Computed values

At the r2SCAN level, IrNi3Si4 (space group Cc, #9) shows a shortest Ir–neighbor distance in the first coordination shell of 2.343 Å and a maximum first-shell Ir–neighbour separation r_max of 2.452 Å.